First-principles data

GGA-PBEsol gives Ti-doped tetragonal ZrO2 (P42/nmc) with 6.25% of the cation sites substituted (lattice-matched to the polar phase's (001) plane under 0% biaxial strain, own minimum-energy orientation, cation disorder from a single Zr30Ti2O64 SQS) (remark: the same calculation in r2SCAN+rVV10 missed its lab check) a mean static permittivity (at fixed strain) of 52.3, a static permittivity normal to the film (at fixed strain, with its fourfold axis in the film's plane) of 72.0, a lowest principal static permittivity (at fixed strain) of 19.7, a middle principal static permittivity (at fixed strain) of 55.0 and a highest principal static permittivity (at fixed strain) of 82.2.

HSE06 on r2SCAN geometries predicts that Ge-doped InAs (F-43m, 6.6×10²⁰ cm⁻³, 3.7% of In sites substituted) (ordered neutral dopants, r2SCAN+rVV10 lattice parameters of the pristine host, spin-orbit coupling neglected) (remark: not checked against measurements) has a theoretical band gap of the undoped host of 0.399 eV.

r2SCAN-D4//ωB97X-D3(BJ) predicts that gas-phase SiH4 activation by MoCl4 through oxidative addition to yield MoH(SiH3)Cl4 (remark: the same calculation in ωB97M-V missed its lab check on activation energies; part of the path wasn't followed, so the barrier may be higher) has a transition-state enthalpy at 298 K (relative to the separated reactants, singlet path) of 117.5 kJ/mol.

transition-state theory on optB88-vdW//r2SCAN+rVV10 predicts that the reaction Ru(CO)3(tmm·H)* + H2 → RuH(CO)3(tmm·H)* + H* (with that H on an atom that held the fragment) on amorphous SiO2 substrate (OH density 4.1/nm²) after the Ru(tmm)(CO)3 precursor chemisorbs on O-H* without ligand loss to give O-Ru(CO)3(tmm·H)* (10 Pa gas pressure, 1.45 nm² cell) (remark: not checked against measurements; a by-product's leaving isn't counted; a product has no bond to the surface, and might desorb; one patch of a glass that a learned potential made; other bonds change too; the product can fall back, so it assumes a further step that takes 1 s; the slab has a lower form; with estimated vibrations) has a log10 of the net rate per site in s⁻¹, ignoring competing reactions (150 °C) of -12.1, a log10 of the net rate per site in s⁻¹, ignoring competing reactions (250 °C) of -9.3, a log10 of the net rate per site in s⁻¹, ignoring competing reactions (350 °C) of -8.9 and a log10 of the net rate per site in s⁻¹, ignoring competing reactions (450 °C) of -9.2.

RPBE at r2SCAN's lattice predicts that the vacancy–H complex (V_Zr–H_i) in baddeleyite (ZrO2) (charge -3, C1 symmetry, local vibrational mode: the 2nd highest of 2, a bend or wag of H across its bond to O) (remark: the structure may be metastable in r2SCAN) has a harmonic wavenumber of 981 cm-1.

PBEsol ΔSCF on r2SCAN+rVV10 geometries predicts that a surface O atom (bonded to Hf, and to Hf of the adsorbate; level with the adsorbate-free surface's top heavy atom) beside the adsorbed product of the step O-H* + O-HfBr3* → (O)2HfBr2* + HBr (earlier: HfBr4 binds at O-H and loses Br as HBr) on hydroxylated m-HfO2(-111) with terminal and bridging OH coverages of 2.3 and 2.3 nm⁻² (θ = 0.76 nm⁻²) (remark: its lab check passed, but had no case like this; the product may have lower forms) has a core-level O 1s binding energy (from the vacuum level of the adsorbate-free surface, calibrated to one measured line) of 534.77 eV and a core-level O 1s binding-energy shift (relative to the substrate's own line) of -0.58 eV.

r2SCAN-D4//ωB97X-D3(BJ) predicts that the removal of one sulfur atom from an isolated WOS molecule to leave WO (remark: not checked against measurements; a ground state's spin is unsure) has a bond dissociation energy at 0 K of 5.40 eV.

CCSD(T)//ωB97X-D3(BJ) gives the gas-phase dissociative ionization e⁻ + SeH(iPr) → Se(iPr)⁺ + H + 2 e⁻ (remark: not checked against measurements) a thermochemical threshold energy at 0 K of 11.78 eV.

ωB97M-V//PBE0-D3(BJ) predicts that the gas-phase reaction Si(OMe)3(SH) → Si(OMe)3 + SH (remark: not checked against measurements) has a bond dissociation enthalpy at 298 K of 415.3 kJ/mol, a Gibbs energy of reaction at 298 K and 1 bar of 369 kJ/mol, a Gibbs energy of reaction at 500 K and 1 bar of 338 kJ/mol and a Gibbs energy of reaction at 700 K and 1 bar of 307 kJ/mol.

LAK on r2SCAN geometries gives an In atom (neighbours O at 2.05, 2.08 and 2.08 Å; nearest metal In at 3.21 Å; 3.77 Å from the defect) with the most spin in its sphere at an O vacancy holding one H (charge 0; as H on metal; the missing O was bonded to 3 In; nearest metals In at 2.1 Å, In at 2.1 Å, In at 3.1 Å, In at 3.7 Å and Ga at 3.7 Å) in amorphous indium gallium zinc oxide with an atomic ratio of In:Ga:Zn = 10:1:1 (remark: not checked against measurements; a learned potential made the glass; it may ionize in a larger cell; the isotropic part lacks core polarization; this form is never the stable one in HSE06) an isotropic ¹¹⁵In hyperfine coupling of 5334 MHz, a principal ¹¹⁵In hyperfine value (smallest in size) of 5253 MHz, a principal ¹¹⁵In hyperfine value (middle in size) of 5254 MHz and a principal ¹¹⁵In hyperfine value (largest in size) of 5495 MHz.

B2GP-PLYP-D3(BJ)//ωB97X-D3(BJ) predicts that gaseous NiBr2⁺ (doublet, rearranged, cation of: nickel dibromide) (remark: a ground state's spin is unsure) has an electronic energy of the quartet relative to the doublet of 0.13 eV.

LC-ωPBE-D3(BJ)/SMD//B3LYP-D4 gives the aqueous cleavage of the Si-O bond of Si(OH)-O at a corner of the cage Si4O6, whose other corners bear H (a cluster model of SiO2) by HF with H3O⁺ (1 M pre-complexed etchant, +3 explicit H2O, associative route) (remark: this method missed its lab check; the change with temperature is unreliable) a log10 of the Eyring rate per bond in s⁻¹ (80 °C, 1 mol/L of preassociated etchant) of 3.7.

r²SCAN gives interstitial H in amorphous In-Ga-Zn oxide (In:Ga:Zn = 1:1:2) (charge +1, as a hydroxyl whose O is bonded to Zn at 2.03 Å, Zn at 2.11 Å, In at 2.18 Å, with the next O 2.06 Å from H) (remark: a learned potential made the glass; this method's wavenumbers just missed their lab check) a harmonic O-H stretch wavenumber of 3421 cm-1, a O-H bond length of 0.983 Å and a Bader charge of H of 0.60 e.

GGA-PBEsol gives Al (space group Fm-3m, #225) (compressive loading in the [110] direction, uniaxial stress state) a true compressive stress (at 0.8% compressive strain) of 0.78 GPa, a true compressive stress (at 2% compressive strain) of 2.10 GPa, a true compressive stress (at 4% compressive strain) of 4.69 GPa, a true compressive stress (at 6% compressive strain) of 8.16 GPa, a true compressive stress (at 8% compressive strain) of 12.6 GPa and a true compressive stress (at 10% compressive strain) of 18.2 GPa.

r²SCAN gives Ca-substituted Pbca ZrO2 (antipolar orthorhombic), Ca/(all cations) = 3.12%, compensating O vacancy site fraction = 1.56% (lattice-matched to the polar phase's (001) plane under +3% biaxial strain, own minimum-energy orientation, cation disorder from a single Zr31CaO63 SQS) (remark: not checked against measurements) a shortest edge of the pseudocubic cell of 4.936 Å, a middle edge of the pseudocubic cell of 5.228 Å and a longest edge of the pseudocubic cell of 5.447 Å.

rev-vdW-DF2 gives Ir(111) with adsorbed CH3NC(CH3)NCH2 a zero-point energy change on adsorption of 0.09 eV, a net Bader charge on the adsorbate of -0.31 e, a work function change on adsorption (one adsorbate per 1.03 nm²) of -1.65 eV and a highest harmonic wavenumber of the adsorbate of 3068 cm-1.

r²SCAN predicts that an In atom (bonded to 5 O at 2.03 to 2.34 Å) in amorphous indium gallium zinc oxide with an atomic ratio of In:Ga:Zn = 2:2:1 (quenched sample no. 2, free of defects) (remark: such values missed their lab check, which had only other elements; a learned potential made the glass) has a quadrupole coupling C_Q of ¹¹⁵In of -192 MHz and a field-gradient asymmetry η of 0.76.

B2GP-PLYP-D3(BJ)//ωB97X-D3(BJ) predicts that gaseous WCl4(NH2)⁻ (triplet, anion of: amidotetrachlorotungsten) (remark: the singlet is spin-contaminated, so the true gap is probably about twice this) has an electronic energy of the singlet relative to the triplet of 0.34 eV.

HSE06 on r2SCAN+rVV10 geometries predicts that Al0.67Sc0.33N (wurtzite), Lu content 2.08% of cation sites (stress-free, single Al31Sc16LuN48 special quasirandom structure, collective polarization reversal through the hexagonal-BN-like intermediate) (remark: not checked against measurements) has a switching barrier of 79.7 meV per formula unit.

LAK on r2SCAN geometries gives an O atom (bonded to 3 In and 1 Ga; 3.12 Å from the defect) at interstitial H (charge +1; as a hydroxyl; nearest metals In at 2.6 Å, In at 2.7 Å, In at 2.7 Å, In at 3.0 Å and Ga at 3.0 Å) in a-In-Ga-O (cation ratio In:Ga = 1:1) (remark: such values missed their lab check; a learned potential made the glass; includes a lasting rearrangement of the glass) a quadrupole coupling C_Q of ¹⁷O of -1.87 MHz.

ωB97M-V//ωB97X-D3(BJ) gives gaseous TaMeCl4 (name: tetrachloro(methyl)tantalum) a Ta 5d share of the extra electron's orbital in the relaxed anion of 72 %, a Cl 3p share of the extra electron's orbital in the relaxed anion of 19 %, a share of the extra electron's orbital in the relaxed anion that lies outside the free atoms' occupied shells of 7 % and a root-mean-square radius of the extra electron's orbital in the relaxed anion of 1.7 Å.

r2SCAN-D4//ωB97X-D3(BJ) gives an intermediate of the gas-phase ligand exchange NiCp2 + Al(CH3)3 → Ni(CH3)Cp + Al(CH3)2Cp (multiplicity = 3, bonds present: both old and new) (remark: not checked against measurements) an enthalpy at 298 K relative to the separated reactants of 6.1 kJ/mol.

r2SCAN with half a core hole predicts that an O atom (of a hydroxyl; neighbours Zn at 2.02 Å (which has 4 O), In at 2.23 Å (6 O), In at 2.50 Å (6 O); H at 0.993 Å; 0.99 Å from the defect) at interstitial H (charge +1; as a hydroxyl; nearest metals Zn at 2.1 Å, Zn at 2.4 Å, In at 2.6 Å, In at 2.7 Å and Zn at 2.7 Å) in a-In-Zn-O (cation ratio In:Zn = 1:3) (broadened by 1 eV, energy scale aligned to the experimental peak of ZnO) (remark: not checked against measurements; a learned potential made the glass; includes a lasting rearrangement of the glass) has a peak cross-section of the O K-edge absorption (1st of 3 peaks) of 0.74 Mb, a peak cross-section of the O K-edge absorption (2nd of 3 peaks) of 1.21 Mb and a peak cross-section of the O K-edge absorption (3rd of 3 peaks) of 0.80 Mb.

transition-state theory on r2SCAN+rVV10 predicts that the reaction [C2H5O]* + Hf(NMe2)4 → NMe2* + [C2H5O]Hf(NMe2)3 (Hf(NMe2)4 = tetrakis(dimethylamido)hafnium) at a full inhibitor layer of ethanol (bound by EtOH → C2H5O* + ½ H2; 5.9 per nm²), less one molecule per cell, on clean (110) facet of Mo (10 Pa gas pressure, 1.54 nm² cell) (remark: not checked against measurements; from a constrained structure, not a true saddle; the reference layer relaxed to a lower form; the separated products may be too high; the top may be a constrained point on the way into the layer; with estimated vibrations) has a log10 of the net rate per site in s⁻¹, ignoring competing reactions (150 °C) of -26.2, a log10 of the net rate per site in s⁻¹, ignoring competing reactions (250 °C) of -22.4 and a log10 of the net rate per site in s⁻¹, ignoring competing reactions (350 °C) of -19.8.

ωB97M-V//r2SCAN+rVV10 gives the reaction Ga* + 3 F* + 2 pyridine(g) → Ga vacancy + GaF3(py)2(g) (py = pyridine) at a top Ga atom (originally bonded to 5 F) on GaF3(01-12) surface at its five-coordinated site (2.01 nm² supercell) (remark: not checked against measurements) an overall reaction energy per atom removed of 1.88 eV.

r2SCAN ΔSCF on HSE06 geometries predicts that a Si atom (bonded to 4 C at 1.85 to 1.88 Å; 1.8 Å from the defect's centre; 1.4 Å into the 4H-SiC from the interface at the C face (000-1) of 4H-SiC) at a C dangling bond (backed by three Si) (charge 0; spin moment 1 μB; 1.0 Å into the 4H-SiC from the interface at the C face (000-1) of 4H-SiC) in a stack of atomistic model 2 of SiO2 on the basal planes of 4H-SiC (remark: atoms' shifts narrowly missed their lab check; one small model of the interface; the mean of any spin-split line; the frozen core made Si's shifts 12% too large in test molecules) has a core-level Si 2p binding-energy shift (relative to the mean line inside the 4H-SiC without the defect) of 0.08 eV.

r²SCAN predicts that a Ga atom (with a share of the trapped electrons; neighbours O at 1.91, 1.98, 1.98 and 2.03 Å; nearest metal In at 2.83 Å; 3.22 Å from the defect) at interstitial H (charge -1; as a hydroxyl; nearest metals Ga at 2.5 Å, Ga at 2.6 Å, Ga at 2.6 Å, In at 2.9 Å and In at 2.9 Å) in amorphous In-Ga-Zn oxide (In:Ga:Zn = 2:3:1) (remark: such values missed their lab check; a learned potential made the glass; it may ionize in a larger cell; metals trap two of the electrons, and in HSE06 such forms are almost never as stable as charge +1) has a quadrupole coupling C_Q of ⁷¹Ga of 13.7 MHz and a field-gradient asymmetry η of 0.74.

transition-state theory on r2SCAN+rVV10 gives the reaction Si-C + H2O → Si-OH + H-C of one molecule with one Si-C bond in hydrogenated amorphous silicon carbonitride (SiCN:H) with 21% H (modelled as Si46N32C26H28) (at one 2.08 Å bond picked as typical, with the attacked Si bonded to 1 H, 1 N and 2 C, and the leaving C to 1 H and 3 Si at angles of 93°, 120° and 138° to the bond) (remark: not checked against measurements; the glass is a bond-switching model; no tunnelling or back reaction) a log10 of the prefactor in s⁻¹ (including the zero-point term, 25 °C) of 13.4, a log10 of the prefactor in s⁻¹ (including the zero-point term, 400 °C) of 13.1 and a log10 of the prefactor in s⁻¹ (including the zero-point term, 900 °C) of 13.0.

optB88-vdW//rev-vdW-DF2 gives boron carbide (B13C2) (remark: not checked against measurements) a harmonic free energy of formation at 200 °C of -0.108 eV/atom, a harmonic free energy of formation at 300 °C of -0.109 eV/atom and a harmonic free energy of formation at 400 °C of -0.110 eV/atom.

PBE0-D3(BJ)//ωB97X-D3(BJ) gives the process e⁻ + P(CF3)3 → P(CF3)2⁻ + CF3 (DEA, gas phase) (remark: not checked against measurements) a thermochemical threshold energy at 0 K of 0.10 eV.

B2GP-PLYP-D3(BJ)//ωB97X-D3(BJ) gives ion-pair production in the gas phase (e + Re(O)H → ReH⁺ + O⁻ + e) (remark: not checked against measurements; includes a large, rough spin-orbit shift; a ground state's spin is unsure) a thermochemical threshold energy at 0 K of 12.66 eV.

r²SCAN predicts that In substituting for Sn in rutile SnO2 (charge state -1) has a Bader charge of O (mean over 6 atoms 2.1 Å from the defect's centre) of -1.29 e, a Bader charge of Sn (mean over 2 atoms 3.2 Å from the defect's centre) of 2.58 e, a Bader charge of O (mean over 4 atoms 3.6 Å from the defect's centre) of -1.29 e and a Bader charge of Sn (mean over 3 atoms 3.7 Å from the defect's centre) of 2.57 e.